Task: estimate the GGA-PBEsol result for Sc2ZrTe4 (space group Cmmm).
Answer: E_f -1.13 eV atom⁻¹

Q: What does PET-OMat-S (machine-learned potential) give for CaLa₂Cu (space group R3̄m)?
A: The Voigt–Reuss–Hill shear modulus is 6.28 GPa, the isotropic Young's modulus in the Voigt–Reuss–Hill (VRH) scheme is 17.30 GPa, the elastic stiffness constant C11 is 33.46 GPa, the elastic stiffness constant C12 is 15.94 GPa, the elastic stiffness constant C13 is 18.34 GPa and the elastic stiffness constant C33 is 40.59 GPa.

Q: What does HSE give for BeZnSeTe (space group Pmm2) (+2.4% uniaxial deformation along [001]) (remark: doubtful: the step to a band edge, which was taken from another method's bands, may not hold here)?
A: The calculated electronic band gap is 2.30 eV.

Task: estimate the PET-OMAD-S (machine-learned potential) result for In₃GaP₃Bi (space group Pmm2).
Answer: incompressibility 56 GPa

Q: What does r²SCAN give for Hf₃Cu₂Zn (space group P4/mmm)?
A: The E_f is -0.14 eV atom⁻¹.

Task: estimate the r2SCAN+D3(BJ)-ATM result for Sr₂HfZrO₆ (space group I4/m) (remark: doubtful).
Answer: orientationally averaged effective hole mass (harmonic average) 2.531 m0

Task: estimate the N12 result for In₃BN₃P (space group P3m1) (biaxial ε∥ = -2%, (112̄0) plane).
Answer: lowest zone-center optical phonon frequency (negative if imaginary) 55.90 cm⁻¹

Q: What does r²SCAN give for Cd₄SnS₅ (space group I4/mmm)?
A: The density of states within about 0.2 eV of the Fermi energy is 0.084 states/eV per atom.

Q: What does LDA give for B₄AsP₃ (space group Cm)?
A: The orientationally averaged effective hole mass (harmonic average) is 0.358 m0 and the ΔH_mix relative to BP (P63mc) and BAs (P63mc) is 12.22 meV per atom.

Q: What does GW (G0W0 from PBE) give for GeSi₃ (space group P4̄m2) (under 1.5 GPa pressure)?
A: The calculated electronic band gap is 0.77 eV.

Q: What does r²SCAN give for B₃GaAs₄ (space group P3m1) (remark: doubtful: the gap is so narrow that the bands may be crossed or inverted)?
A: The calculated lowest direct bandgap is 0.436 eV.

Task: estimate the GGA-PBEsol result for CaAlSi (space group P4/nmm).
Answer: volume per atom 20.5 Å3/atom